VK2Br6 [#225], AFM, alternating (111) planes by vdW-DF-cx => magnetic moment per atom 0.00 μB per atom